Computed values

| compound | system | method | remark | result |
|---|---|---|---|---|
| an S vacancy near the interface of amorphous Al2O3 on monolayer MoS2 | 1.5 Å into the monolayer MoS2 from interface 1, total charge +2, reaction: H in the S vacancy + H on a nearby anion → the vacancy + H2 | r²SCAN+rVV10 + harmonic transition-state theory | one path at one site in one model; only H's modes are counted; no tunnelling; not checked against measurements | hydrogen/deuterium rate ratio of the forward reaction at 125 °C 0.9; hydrogen/deuterium rate ratio of the forward reaction at 400 °C 1.0 |
| periclase (MgO) | titanium replacing magnesium paired with a missing magnesium atom (Ti_Mg–v_Mg), ground-state configuration in each charge state | DD-r²SCAN | not checked against measurements | double acceptor level (2-/1-) above E_v 6.89 eV; d(E_T − E_V)/dp, -1/-2 level 30 meV/GPa; pressure dependence of the (-1/-2) level depth below E_C, d(E_C − E_T)/dP 35 meV/GPa |